Crystal; Space group; System; Functional; Result
WMoSe₄; C2/m; -1.5% uniaxial strain parallel to [010]; PBE+D3(BJ); "hole conductivity effective mass (directional harmonic mean) 0.929 m₀; strain energy 2.746 meV/atom; σ_uniaxial (tensile > 0) -2.937 GPa"
InGaSe2; P-3m1; +2.4% biaxial strain in the (0001) plane; PBE+D3(BJ); cell volume per atom 27.8 Å³/atom